Calculated properties

Formula & Symmetry & System & Theory & Result \\
\hline
tetragonal La₅Ag₄Cu(101) slab & P4/mmm & film thickness 14.5 Å & r2SCAN+rVV10 & work function 3.25 eV \\
Zn3S2Se & P31m & (10-10) surface, 11.5 Å film & DFT (PBEsol) & surface energy 0.41 J m⁻² \\